Simulation summary

| compound | symmetry | theory | volumetric mass density [g/cm^3] | energy relative to competing phases [meV atom⁻¹] | energy of cohesion [eV atom⁻¹] | electronic density of states at the Fermi level N(E_F) [per eV per atom] |
|---|---|---|---|---|---|---|
| Pt7Al | Fm-3m | DFT-r2SCAN | 19.20 | 27 | 5.77 | 1.16 |